Simulation summary

Within r²SCAN, α-tantalum oxide phosphate (remark: without LO-TO splitting) is found to have a maximum zone-center phonon frequency (no LO-TO splitting) of 1181 1/cm.